First-principles data

Crystal; Space group; System; Theory; Result
α-CuGaO₂; -; -; r2SCAN; cv at 298 K 0.464 J g⁻¹ K⁻¹
monoclinic Ca₂GaO₆Sb; #14; -; HSE06; "electronic part of the relative permittivity (εel) 3.74; refr. index 1.93; birefringence δ 0.008; reflectance in the transparent region below the gap 0.101; electronic polarizability αe 13.0 Å³ per formula unit"
HgCd3Se4; Pmn21; -; r²SCAN+rVV10 and r²SCAN; "electron Fröhlich coupling constant 0.352; e⁻ polaron binding energy 7.1 meV; polaron effective mass m*p (electron) 0.069 mₑ; hole Fröhlich coupling constant 1.10; hole-polaron binding energy Eb 22 meV; average longitudinal optical (LO) phonon energy 20 meV"
sulvanite-type Cu₃S₄Ta; -; -; r2SCAN; "orientation-averaged linear CTE (100 K) 8.7 ppm/K; orientation-averaged linear CTE (200 K) 13.2 ppm/K; orientation-averaged linear CTE (300 K) 14.4 ppm/K; orientation-averaged linear CTE (400 K) 14.8 ppm/K; orientation-averaged linear CTE (500 K) 15.0 ppm/K; orientation-averaged linear CTE (700 K) 15.2 ppm/K"
cubic Cu₃Er₃Sb₄; #220; T = 300 K; r2SCAN; "force from third-order IFCs as % of that from second-order IFCs at classical thermal displacements 18; percent 4-phonon contribution to τ⁻¹ of heat-carrying phonons 5; off-diagonal contribution to lattice thermal conductivity in percent 10"
NiB; Pnma; -; r2SCAN; "average Ni vibrational frequency ωav 208 cm⁻¹; average B vibrational frequency ωav 555 cm⁻¹"
orthorhombic CdMg₂Se₂Te; #36; -; r2SCAN; "NLO coefficient d_powder 6.28 pm/V; largest second-harmonic generation d coefficient for all-parallel polarisations 11.9 pm/V; Miller coefficient 0.087 pm/V"
monoclinic Sc₂Se₃; #12; -; r2SCAN; formation enthalpy -1.97 eV atom⁻¹